Task: estimate the r2SCAN+rVV10 result for rutile TiO2 with 1 Al for Ti and 1 F for O in 8 formula units (lowest arrangement found, (110) film clamped to the lattice of SnO2, space group P1, the ideal rutile cell's axes a ≤ b) (remark: not checked against measurements; the cell is polar, so this may be a frozen ferroelectric's response; undoped rutile TiO2 comes out much too soft; includes local shifts around the defects).
Answer: ionic polarization from formal charges 16.9 μC/cm²

Q: What does optB88-vdW//rev-vdW-DF2 give for the reaction cyclo[C(CH2CH3)CH2CH2CH2CH2]* → cyclo[C(CH2CH3)CH2CH2CH2CH]* + H* on Si-terminated NiSi2(111) (remark: not checked against measurements)?
A: The reaction energy (each species adsorbed separately) is 0.31 eV.

Task: estimate the rev-vdW-DF2 result for AlI2 adsorbed on the Al-terminated Al3Ta(110) surface (remark: this method missed its lab check).
Answer: formation energy (against Al(s), HI(g) and H2(g)) -3.35 eV

Q: What does harmonic transition-state theory on RPBE//rev-vdW-DF2 give for HBr* dissociation into Br* and H* on the Si-terminated (10-11) surface of hexagonal MoSi2 (remark: the surface itself rearranges)?
A: The log10 of the backward rate constant in s⁻¹ (300 °C, per site at unit coverages) is 0.9.

Task: estimate the HSE06 hybrid DFT result for C on N's site in wurtzite AlN in P63mc (net spin 1 μB at charge 0 and 0 μB at charge -1) (remark: this level is far from its measurements; from an extrapolated curve; such barriers missed their lab check, and real ones can be far lower).
Answer: classical capture barrier from the configuration-coordinate curves (hole capture at charge -1) 0.34 eV

Q: What does rev-vdW-DF2 give for AlH2(EtCp) adsorbed on Al/Ir-terminated IrAl(110) (remark: a bond is so stretched that an adsorbate may be little more than its pieces; a pose with a barely broken bond is lower; some starts fell apart, so it may be short-lived)?
A: The zero-point energy change on adsorption is 0 eV, the net Bader charge on the adsorbate is 0.68 e, the work function change on adsorption (one adsorbate per 1.02 nm²) is -0.79 eV and the highest harmonic wavenumber of the adsorbate is 3102 cm-1.

Task: estimate the ωB97X-D3(BJ) result for gaseous Si(OEt)⁻ (triplet, anion of: ethoxosilicon).
Answer: Si-O distance 1.741 Å

Task: estimate the HSE06 on r2SCAN geometries result for an O atom (bonded to 2 Ga and 1 Zn; 3.07 Å from the defect) at interstitial H (charge -1; as H on metal; nearest metals Zn at 1.6 Å, Ga at 2.2 Å, Ga at 2.4 Å, Ga at 2.9 Å and Ga at 3.0 Å) in amorphous Ga-Zn oxide (Ga:Zn = 1:1) (remark: such values missed their lab check; a learned potential made the glass; usually not the lowest form at this charge).
Answer: quadrupole coupling C_Q of ¹⁷O 5.68 MHz